Simulation summary

La2RuAlO6(11-20) [R-3, #148], 8.3 Å thick layer | r²SCAN | average nearest-neighbor distance: 1.981 Å | film thickness t from the outermost nuclear positions: 7.720 Å | shortest nearest-neighbor distance: 1.793 Å
YFBr2 [Immm, #71], 2D sheet, 1L | r²SCAN | ionization energy: 7.78 eV
Hf2Zr7(10-10) [P-62m, #189], 22.4 Å thick layer | WC (remark: doubtful: it includes the strain energy of another functional's geometry) | surface energy γ: 1.92 J/m2
Zr2Zn3In3 [Pmmm], Mo substituting for Zr, 1 in 8 | GGA-PBEsol | ΔE_sub: 2.19 eV
MnCoGe [P6_3/mmc, #194], vanadium incorporated on the germanium sublattice, 1 out of 12 | GGA-PBEsol (remark: doubtful) | N(E) within ~0.4 eV of E_F: 0.839 states/eV per atom | DOS spin polarization near E_F: -15.06 % | total magnetic moment per cell: 31.47 μ_B | largest local magnetic moment (spin contribution): 2.498 μ_B
1T-vanadium(IV) sulfide, tantalum incorporated on the vanadium sublattice, 1 out of 9 | rVV10 | N(E) within ~0.4 eV of E_F: 0.649 states/eV per atom | DOS spin polarization near E_F: 12.37 % | total magnetic moment per cell: 5.142 μ_B | largest local magnetic moment (spin contribution): 0.686 μ_B
K2CuNiF6 [I4/mmm, #139], lead incorporated on the copper sublattice, 1 out of 4 | GGA-PBEsol (remark: doubtful) | ΔE_sub: -0.68 eV
UReB4 [Cmmm, #65] | SevenNet-0 (machine-learned potential) | formation enthalpy: -0.57 eV/atom
Rb2AcOsO6 [Fm-3m, #225], chlorine incorporated on the oxygen sublattice, 16.7% Cl-doped | PBEsol+SOC | N(E) within ~0.4 eV of E_F: 0.537 states/eV per atom
NiSbTe(001) [P2_13, #198], 6.3 Å thick layer | N12 | electron work function: 4.20 eV
Pb3SSeTe [P3m1, #156], neutral lead antisite on the tellurium site (site 1 of 2), 36-atom supercell, referenced to the pure elements | GGA-PBEsol (remark: doubtful) | ΔE_f: 2.30 eV
Y2VAsO8 [I-4] | GGA-PBEsol (remark: doubtful) | average electron effective mass: 3.70 m_e